Crystal; Symmetry; System; Method; Remark; Formation energy [eV]
Zr₃HfSb₂As₂; P3m1, trigonal; neutral vacant Zr site (site 3 of 3), 32-atom cell, chemical potentials of the pure elements; rev-vdW-DF2; doubtful: it includes the strain energy of another functional's geometry; 2.70
Zr₆C₅; C2/m, monoclinic; neutral B at an interstitial site, supercell of 33 atoms, under carbon-rich conditions; HSE; doubtful: it includes the strain energy of another functional's geometry; 0.10
CoFeZr₄; I422, tetragonal; neutral vacant Fe site, 24-atom cell, chemical potentials of the pure elements; GGA-PBEsol; -; 1.70
Co3NiP4; Pm; neutral P vacancy (next to 5 Co and 1 Ni), 32-atom cell, from the pure elements; r²SCAN; -; 0.87
Hf3S5Te; P31m; neutral Hf vacancy, 54-atom cell, from the pure elements; r2SCAN+D3(BJ); doubtful: the cell, or its vacuum, may be too small for this result; 7.34
K₂S₂O₅; P2₁/m, monoclinic; neutral vacant K site (site 2 of 2), 36-atom cell, chemical potentials of the pure elements; SevenNet-0 (machine-learned potential); -; 2.83
Zn₂MgS₂Se; Cm, monoclinic; neutral vacant Mg site, 36-atom cell, chemical potentials of the pure elements; r²SCAN; -; 5.85
YLaBC₂; I4mm, tetragonal; neutral B-on-C antisite defect (site 2 of 2), 25-atom cell, chemical potentials of the pure elements; PET-OMAD-S (machine-learned potential); -; 0.55